Calculated properties

Compound & Symmetry & Theory & Hole mass (harmonic mean over directions) [m_e] \\
\hline
C$_6$PbSi$_5$ & P31m & GFN1-xTB (tight binding) & 1.019 \\